{"compound": "CrRb2Br4", "space_group": "I4/mmm", "method": "GGA-PBEsol", "compression modulus [GPa]": 20}
{"compound": "RbLiTeCl6", "space_group": "P312", "method": "GGA-PBEsol", "compression modulus [GPa]": 13}
{"compound": "Ta2Nb", "space_group": "Fd-3m", "method": "PET-MAD-S 1.6 (machine-learned potential)", "compression modulus [GPa]": 153}
{"compound": "HgZn2Pb3Te6", "space_group": "C2/m", "method": "GGA-PBEsol", "compression modulus [GPa]": 49}
{"compound": "Ga5P2As2Sb", "space_group": "R3m", "method": "PET-MAD-S 1.6 (machine-learned potential)", "compression modulus [GPa]": 65}
{"compound": "Hf2YN3", "space_group": "P-3m1", "method": "MACE-MPA-0 (machine-learned potential)", "compression modulus [GPa]": 227}
{"compound": "NaSbTe2", "space_group": "R3m", "method": "GGA-PBEsol", "compression modulus [GPa]": 31}
{"compound": "Ga6P4AsSb", "space_group": "P3m1", "method": "GGA-PBEsol", "compression modulus [GPa]": 73}
{"compound": "Al3Sr2Ge", "space_group": "Pmm2", "method": "GGA-PBEsol", "compression modulus [GPa]": 47}
{"compound": "Li2YBiTe4", "space_group": "P2/m", "method": "PET-MAD-S 1.6 (machine-learned potential)", "compression modulus [GPa]": 31}
{"compound": "ZrNi2Ge2", "space_group": "I4/mmm", "method": "GGA-PBEsol", "compression modulus [GPa]": 165}
{"compound": "RuTiSr2O6", "space_group": "Fm-3m", "method": "GGA-PBEsol", "compression modulus [GPa]": 190}
{"compound": "Sr2AuP", "space_group": "Fm-3m", "method": "BLYP", "compression modulus [GPa]": 48}
{"compound": "RuNi8", "space_group": "I4/mmm", "method": "GGA-PBEsol", "compression modulus [GPa]": 236}
{"compound": "Co2ZrCa", "space_group": "P4/mmm", "method": "PET-OMat-S (machine-learned potential)", "compression modulus [GPa]": 83}
{"compound": "CuMgBa", "space_group": "P-6m2", "method": "PET-OMAD-S (machine-learned potential)", "compression modulus [GPa]": 29}